AuAlPt2F12 in P-1 by PET-MAD-S 1.6 (machine-learned potential) → bulk modulus 34 GPa
RuCoSnAl in P4mm by MACE-MPA-0 (machine-learned potential) → bulk modulus 173 GPa